Crystal & Symmetry & System & Functional & Remark & Result \\
\hline
rhombohedral magnesium tin arsenide (Mg$_{2}$Sn$_{2}$As$_{3}$) & R3m, No. 160 & - & r²SCAN & - & average DOS within approximately ±0.4 eV of the Fermi level 0.321 states/eV per atom \\
trigonal Bi$_{4}$SeS & P$\bar{3}$m1, No. 164 & - & PBE+D3 & - & average DOS within approximately ±0.4 eV of the Fermi level 0.418 states/eV per atom \\
rhombohedral Al$_{3}$In intermetallic & R$\bar{3}$m, No. 166 & with -1.5% equibiaxial strain applied parallel to (111) & r²SCAN & - & average DOS within approximately ±0.4 eV of the Fermi level 0.415 states/eV per atom \\
Sr2RuSnO6 & I4/m & - & r²SCAN & - & average DOS within approximately ±0.4 eV of the Fermi level 0.210 states/eV per atom; spin polarisation of the electronic states near the Fermi level -97.51 %; maximum site-projected spin moment 1.149 Bohr magnetons \\
cubic Si$_{4}$GeC$_{3}$ & P$\bar{4}$3m, No. 215 & - & GGA-PBE & doubtful & average DOS within approximately ±0.4 eV of the Fermi level 0.119 states/eV per atom \\
cubic CdO (cadmium monoxide) & Fm$\bar{3}$m, No. 225 & - & GGA-PBE & - & average DOS within approximately ±0.4 eV of the Fermi level 0.046 states/eV per atom \\
triclinic Ti$_{2}$FeP$_{2}$Cl$_{2}$ & P1, No. 1 & - & r²SCAN & doubtful: a missing or small moment may come from starting with too little spin, or none & average DOS within approximately ±0.4 eV of the Fermi level 0.690 states/eV per atom \\
trigonal Pt$_{2}$Ga$_{3}$ intermetallic & P$\bar{3}$m1, No. 164 & - & r²SCAN & - & average DOS within approximately ±0.4 eV of the Fermi level 0.212 states/eV per atom \\
Ti3Nb3Al2C4 & P-3m1 & In substituting for Al, 25% In & GGA-PBEsol & - & average DOS within approximately ±0.4 eV of the Fermi level 0.315 states/eV per atom \\
hexagonal YAuSn intermetallic & P6$_{3}$mc, No. 186 & neutral Y$_{Au}$, 36-atom supercell & WC & - & average DOS within approximately ±0.4 eV of the Fermi level 0.311 states/eV per atom \\
WNbSe2Te2 & P3m1 & - & r2SCAN+rVV10 & - & average DOS within approximately ±0.4 eV of the Fermi level 0.435 states/eV per atom \\
hexagonal hafnium molybdenum nitride (HfMoN$_{2}$) & P$\bar{6}$m2, No. 187 & - & GGA-PBEsol & - & average DOS within approximately ±0.4 eV of the Fermi level 0.290 states/eV per atom \\